GGA-PBE run on RbAlO2 (Pna21), (010) surface, 4.0 Å film finished: theoretical energy gap = 2.2 eV